Calculated properties

fluorinated (0001)-oriented alpha-phase Al2O3, fluorine areal density 10.2×10¹⁴ cm⁻², reaction Al* + 3 F* + Hacac(g) → Al vacancy + AlF2(acac)(g) + HF(g) at a top Al atom (originally bonded to 3 F and 3 O), reconstructed surface, 1.37 nm² cell | ωB97M-V//r2SCAN+rVV10 (remark: r2SCAN+rVV10 missed its lab check on which materials etch; the starting site has a lower form; the surface has many rebuilt forms, and lower ones may exist) | overall reaction energy per atom removed 3.37 eV
F-terminated β-Ga2O3(010) (11.6 F/nm²), reaction Ga* + 3 F* + 2 pyridine(g) → Ga vacancy + GaF3(py)2(g) (py = pyridine) at a top Ga atom (originally bonded to 3 F and 2 O), 1.37 nm² slab cell | ωB97M-V//r2SCAN+rVV10 (remark: not checked against measurements; the surface is metastable, as it has a lower form) | overall reaction energy per atom removed 2.24 eV